## α-quartz SiO2(10-10) at 7.6 vicinal silanol groups/nm², etch step (*O)2Si(OH)2 + H2O(g) → (*O)Si(OH)3 + *OH (H2O breaking the Si-O back bond; once the site has reacted with 1 H2O), 1.31 nm² slab model
transition-state theory on rev-vdW-DF2//r²SCAN+rVV10 results
remark: r2SCAN+rVV10 missed its lab check on barriers; a higher saddle may lie on the way
base-10 logarithm of the reaction rate in s⁻¹ per unoccupied site, starting from the gaseous reactant at 1 Torr and 25 °C: -16.8
base-10 logarithm of the reaction rate in s⁻¹ per unoccupied site, starting from the gaseous reactant at 1 Torr and 250 °C: -8.9
base-10 logarithm of the reaction rate in s⁻¹ per unoccupied site, starting from the gaseous reactant at 1 Torr and 600 °C: -4.6
log₁₀ of the surface reaction rate constant k (s⁻¹) from the adsorbed state at 25 °C: -15.4
log₁₀ of the surface reaction rate constant k (s⁻¹) from the adsorbed state at 250 °C: -3.6
log₁₀ of the surface reaction rate constant k (s⁻¹) from the adsorbed state at 600 °C: 2.7